DFT results

Neutral Va_La in La2Rh3Al (R-3m) (pure-element reservoirs, 24-atom supercell) was studied in r2SCAN+SOC, where its defect formation energy equals 2.02 eV.
A neutral Ga vacancy (site 1 of 4) in Ga4TeS3 (P3m1) (32-atom cell, from the pure elements) was studied in BEEF-vdW (remark: doubtful: it includes the strain energy of another functional's geometry), where its defect formation energy equals 2.49 eV.